{"compound": "amorphous InGaZnO4", "system": "Ga atom (neighbours O at 1.89, 1.90, 1.93 and 1.94 Å; H at 1.76 Å; nearest metal Zn at 2.81 Å; 1.76 Å from the defect) at interstitial H (charge -1; as H on metal; nearest metals Ga at 1.8 Å, In at 2.0 Å, Ga at 2.9 Å, In at 2.9 Å and In at 3.0 Å)", "method": "HSE06 on r2SCAN geometries", "remark": "such values missed their lab check; a learned potential made the glass; usually not the lowest form at this charge", "NQCC C_Q for Ga-71 [MHz]": 18.0, "quadrupolar asymmetry": 0.58}